DFT results

## CdY2PbO6 (R3)
SevenNet-l3i5 (machine-learned potential) results
Voigt–Reuss–Hill shear modulus: 43.84 GPa
modulus of elasticity (Hill average): 117.3 GPa
c11: 204.3 GPa
c12: 115.0 GPa
c13: 83.16 GPa
c33: 143.5 GPa

## Al₅CuRu₄ (P4/mmm, tetragonal)
PET-OMat-S (machine-learned potential) results
Voigt–Reuss–Hill shear modulus: 93.00 GPa
modulus of elasticity (Hill average): 236.6 GPa
c11: 267.1 GPa
c12: 132.6 GPa
c13: 119.5 GPa
c33: 278.3 GPa